Q: What does DFT (PBEsol) give for Pb incorporated on the Ni sublattice in L10 NiFe [P4/mmm] (1-in-16 replacement)?
A: The DOS near EF (about ±0.4 eV) is 0.832 states/eV per atom, the spin polarization P close to the Fermi level is -32.42 % and the maximum local spin moment is 2.571 Bohr magnetons.

Q: What does hybrid DFT (HSE06) give for V₁₁Ir [C2/m]?
A: The DOS near EF (about ±0.4 eV) is 0.935 states/eV per atom.

Q: What does DFT (r2SCAN) give for Sn2Si5 [P1]?
A: The DOS near EF (about ±0.4 eV) is 0.079 states/eV per atom.

Q: What does hybrid DFT (HSE06) give for Ag₆ZrSnSe₈ [Amm2]?
A: The DOS near EF (about ±0.4 eV) is 0.550 states/eV per atom and the excess enthalpy over a mechanical mixture of I-42m Ag₃SnSe₄ and I-42m Ag₃ZrSe₄ is 5.386 meV atom⁻¹.

Q: What does DFT (PBEsol) give for a neutral vacant Sb site (4-fold site) in Ca₂Pd₄InSb₃ [P-4m2] (30-atom host supercell)?
A: The DOS near EF (about ±0.4 eV) is 0.519 states/eV per atom.

Task: estimate the HSE12 result for N incorporated on the C sublattice (next to 3 Ta and 3 W) in TaWMo₂C₄ [P3m1] (1-in-16 replacement).
Answer: DOS near EF (about ±0.4 eV) 0.211 states/eV per atom

Q: What does r²SCAN+D3(BJ) give for a neutral Re vacancy in ZrReSe4 [P-1] (36-atom cell)?
A: The DOS near EF (about ±0.4 eV) is 0.427 states/eV per atom.

Q: What does DFT (r2SCAN) give for HfZr5B3N2 [Cm]?
A: The DOS near EF (about ±0.4 eV) is 0.372 states/eV per atom and the excess enthalpy over a mechanical mixture of C2/m Zr₆B₃N₂ and C2/m Hf₆B₃N₂ is 0.415 meV atom⁻¹.